compound	symmetry	system	functional	N K-edge XANES first-peak cross section (BSE) [Mb]
hexagonal BNO₄Si₂	P6₃/m, hexagonal	element: N	the Bethe-Salpeter equation for an X-ray absorption spectrum (on r2SCAN's bands)	2.30
cubic F₃N	P2₁3, cubic	-	the Bethe-Salpeter equation for an X-ray absorption spectrum (on r2SCAN's bands)	24.64